First-principles data

When a defect pair of gallium on the magnesium site and scandium on the magnesium site in rocksalt MgO (charge -1, spin 1/2, about C2v symmetry, nucleus: Mg with 6 O at 2.09 to 2.16 Å, 2.88 Å from the atom with the most spin, mean of 4 alike) is calculated with DD-PBE0 on HSE06 geometries, the ²⁵Mg NQCC is 2.67 MHz and the net spin within the atom's Voronoi cell is 0.021 electrons.
When a defect pair of a substitutional magnesium impurity and interstitial hydrogen in C in #227 (charge +1, spin 1, about C3v symmetry, nucleus: Mg with 1 H at 1.58 Å and 10 C at 1.82 to 2.59 Å, part of the defect, 1.82 Å from the atom with the most spin) is calculated with PBEsol on HSE06 geometries, the ²⁵Mg NQCC is 16.9 MHz and the net spin within the atom's Voronoi cell is 0.096 electrons.